Simulation summary

hydroxyl-covered monoclinic HfO2(-111) with OH densities of 2.3 nm⁻² (terminal) and 2.3 nm⁻² (bridging), C atom (in C6H17HfN2; bonded to 3 H and N; one of 2 alike) of the adsorbed product of the step O-Hf(NEtMe)3* → O-HfH(NEtMe)2* + MeN=CHMe (earlier: Hf(NEtMe)4 binds at O-H and loses NEtMe as HNEtMe), adsorbed at an areal density of 0.76/nm² by r²SCAN+rVV10 (remark: the product may have lower forms) -> min. C-H bond distance 1.09 Å, longest C–H bond 1.10 Å, d_C-N 1.45 Å, height z (z = 0 at the top heavy atom of the adsorbate-free surface) 3.3 Å
amorphous SiO2 with 4.1 OH/nm², reaction Mo(CO)6 → Mo(CO)5* + CO, 1.45 nm² slab cell, gas phase at 10 Pa by transition-state theory on HSE06-D3(BJ)//r²SCAN+rVV10 (remark: r2SCAN+rVV10 missed its lab check on sticking probabilities; one patch of a glass that a learned potential made; the slab has a lower form) -> Arrhenius Ea of the reaction from the adsorbed state at 250 °C 1.12 eV, log10(k/s⁻¹) from the adsorbed state at 250 °C 2.4, log10 of the reverse rate constant in s⁻¹ at 250 °C 9.4, log10 of the reactive uptake coefficient at 250 °C -7.7
polar orthorhombic (Pca21) ZrO2 with Si on 6.25% of the cation sites, (111)-oriented film at +1% epitaxial strain, biaxial, one Zr30Si2O64 special quasirandom structure, uniform switching through the t-phase by r²SCAN+rVV10 (remark: the polar phase is strongly distorted) -> mean displacement of the anion sublattice relative to the cation sublattice 0.442 Å, anion effective charge Z_eff averaged over its displacement -1.96 e
Co single atom + V_S(top) + V_S(bottom), nearest pair, in free-standing 1T-HfS2 monolayer by r²SCAN+rVV10 (remark: this method missed its lab check; may not be converged) -> Eb at the lowest-energy site, relative to the free atom (positive = bound) 4.85 eV, energy at the penetration transition state, referenced to the free atom -3.14 eV, energy at the most stable site relative to bulk Co 0.05 eV, saddle-point energy for Co permeation through the sheet, relative to bulk Co 1.75 eV, ΔE at the most stable site, relative to an adatom on the defect-free sheet -1.31 eV, transition-state energy for passing through the sheet, relative to an adatom on the pristine sheet 0.40 eV
intermetallic Al3Sc [Pm-3m, No. 221], Ag replacing Sc by r2SCAN meta-GGA (remark: not checked against measurements) -> solution energy of Ag relative to bulk Ag and bulk Sc 3.02 eV
gaseous V(SH)3, name: tris(sulfanyl)vanadium by ωB97M-V//ωB97X-D3(BJ) (remark: not checked against measurements; spin-contaminated) -> vertical ionization energy 8.86 eV
a free-standing (110) film of 6 cation layers cut from tetragonal (P42/nmc) ZrO2, indexed on a 3.6 × 3.6 × 5.2 Å cell, at -3% biaxial strain, bare by one-shot HSE06 on r²SCAN+rVV10 orbitals and geometries (remark: not checked against measurements; it may have no barrier to the lower form; only metastable; the k-mesh can miss a band edge) -> VBM depth below the mean vacuum level of the two faces 8.61 eV, electron affinity averaged over both surfaces 3.42 eV, calculated band gap (counting any surface states) 5.2 eV
Ni [Fm-3m], adsorbed atomic S on the (111) surface, unreconstructed, with the A step (close-packed, with a square microfacet), on the vicinal (557) surface with terraces 12.0 Å wide, one S per 7.3 Å of step, with S at the step, in an fcc hollow, bonded to 1 Ni of the step's edge and 2 Ni of the terrace by DFT (PBEsol) -> atomic magnetic moment of sulfur 0.0 μB
low-density a-InGaZnO4 model with ρ = 4.75 g·cm⁻³, O atom (bonded to 2 In and 1 Zn at 1.89 to 2.11 Å), quenched structure 5, no defects by HSE06 on r²SCAN geometries (remark: such values missed their lab check; a learned potential made the glass) -> ¹⁷O quadrupole coupling C_Q (eQV_zz/h) 5.54 MHz
solid Ru(C5H4Br)(C5H5) (C5H4Br has SMILES Brc1ccc[cH-]1), molecular crystal, SG P21/m, 2 f.u./primitive cell by PBE0-D4//rev-vdW-DF2 (remark: the same calculation in rev-vdW-DF2 missed its lab check on differences between like compounds; melting and decomposition are ignored; this method overstates metal-organics' vapor pressures, on average over tenfold) -> decimal logarithm of the saturated vapour pressure in Pa at 25 °C 1.1, decimal logarithm of the saturated vapour pressure in Pa at 75 °C 3.2, decimal logarithm of the saturated vapour pressure in Pa at 125 °C 4.7, T_sub at a vapor pressure of 1 Torr 321 K
gaseous ZrCl(OH)2⁻, singlet, anion of: chlorodihydroxozirconium by ωB97X-D3(BJ) -> E_ZPE 0.652 eV, lowest normal-mode frequency (harmonic) 80 cm^-1, highest harmonic frequency 3825 cm^-1
the gas-phase dissociation SiMe(NH2)2 → SiMe(NH2) + NH2 by CCSD(T)//ωB97X-D3(BJ) (remark: not checked against measurements) -> dissociation energy at 0 K 2.76 eV
atomic O adsorbed on β-Si3N4(0001) with 6.0 NH2 and 6.0 NH per nm², coverage 0.67 per nm² by r²SCAN+rVV10 (remark: at best metastable, as a reacted form is lower in r2SCAN+rVV10) -> d_min(O_ads-N_surf) 1.40 Å, shortest N-H···O hydrogen bond length, from surface H to acceptor O 1.72 Å
bare TiN(100), reaction benzaldehyde → C7H5O* + H* (by C-H scission, with the H going to the surface's N), 1.16 nm² cell by r²SCAN+rVV10 -> Bader charge of the reacting Ti atom at the transition state 1.97 e, Bader charge of the reacting N atom at the transition state -1.68 e, Bader charge of the reacting C atom at the transition state 0.28 e, Bader charge of the reacting H atom at the transition state 0.28 e
gas-phase fragmentation reaction [AlCl2(SH)]⁺ → [SH]⁺ + AlCl2 by ωB97M-V//ωB97X-D3(BJ) (remark: not checked against measurements) -> ΔE of dissociation at 0 K 4.34 eV
gas-phase reaction Ti(NMe2)3(NEt2) → TiH(NMe2)3 + EtN=CHMe by transition-state theory on PBE0-D3(BJ) (remark: not checked against measurements) -> log10 k∞ (s⁻¹) at 200 °C -8.4, log10 k∞ (s⁻¹) at 300 °C -4.6, log10 k∞ (s⁻¹) at 400 °C -2.0